With DFT (r2SCAN), we obtain for Ba₅Au₂O₈ (I4/mmm) (remark: without LO-TO splitting) a top optical phonon of 558 cm⁻¹.
Calculations on MgCd₄Hg₃Se₈ (P3m1) with DFT (LDA) (remark: doubtful: it includes the strain energy of another functional's geometry) yield an energy of formation of -0.5 eV per atom.
With hybrid DFT (HSE06), we obtain for Ga5N4P (Imm2) a calculated band gap of 0.6 eV.
With DFT (r2SCAN), we obtain for HfZrMoRh (F4̄3m) an energy of formation of -0.5 eV per atom.